compound, method, remark, migration barrier of the pair of substitutional Ti and a vacancy on Ru sites (along [1-210]) [eV], migration barrier of the pair of substitutional Ti and a vacancy on Ru sites (along [10-1-2]) [eV]
Ti grain-boundary diffusion in the (10-11)[1-210] symmetric tilt GB of HCP Ru, r²SCAN, this method missed its lab check, 1.81, 2.50